Calculated properties

Q: What does HSE06 give for the Be_{Ga}-Al_{Ga} associate in hexagonal gallium nitride (charge 0, spin 1/2, about Cs symmetry, nucleus: Ga with 4 N at 1.94 to 1.95 Å, 4.39 Å from the atom with the most spin, mean of 2 alike) (remark: the isotropic part lacks core polarization)?
A: The principal value of A(⁶⁹Ga) closest to zero is -5.15 MHz, the ⁶⁹Ga A-tensor eigenvalue of intermediate magnitude is -7.20 MHz and the largest-magnitude principal value of the ⁶⁹Ga hyperfine tensor is -7.54 MHz.